Calculated properties

In₄Ni₃ (I4/mmm, no. 139) / PET-OMat-S (machine-learned potential) / formation enthalpy -0.03 eV per atom